First-principles data

r²SCAN with HSE06 band edges run on Ag4SiO4 (P42/n), Al dopant on a Si site (Al(Si)), in equilibrium with the host's decomposition products finished: formation energy (charge 0, Fermi level at VBM) = 1.58 eV, formation energy (charge -1, Fermi level at VBM) = 1.80 eV
r²SCAN with HSE06 band edges run on Bi2Mg4O9 (P-3c1) finished: p-type pinning level above the valence band edge = 1.41 eV, n-type doping limit below the CBM = -0.61 eV
r2SCAN meta-GGA run on LuxTb1−xVO4 (x = 0.75) (I41/amd), chemically disordered alloy finished: average lutetium–oxygen nearest-neighbour (NN) separation = 2.33 Å, average terbium–oxygen nearest-neighbour (NN) separation = 2.37 Å
r²SCAN+U run on Bi2NiTiO6 (R3), (11-20) facet, top layer half a layer of O, then O, from the bulk band edges finished: valence band maximum below the vacuum level = 5.87 eV
r²SCAN with HSE06 band edges run on Rb2Li2SiO4 (P-1), O-site vacancy (V(O)), Wyckoff position 2i (0.23, 0.21, 0.9), at the chemical potential limit that most favours the defect (remark: further charges may be stable) finished: formation energy for E_F in the middle of the band gap = 0.90 eV
r2SCAN meta-GGA run on Ba2LaAg5S6 (C2/m), (31-1) facet, top layer S, then Ag, from the bulk band edges finished: valence band maximum below the vacuum level = 4.76 eV
r²SCAN+rVV10 with HSE06 band edges run on 2H-WS2 (P63/mmc), Ru at an interstitial site (Ru(i)), at the chemical potential limit most favorable to the defect finished: formation energy for E_F in the middle of the band gap = 3.28 eV
r²SCAN+rVV10 run on Ti3Te4 (C2/m), (31-3) facet, top layer TiTe2 (out of TiTe4), then Ti finished: vacuum work function = 4.39 eV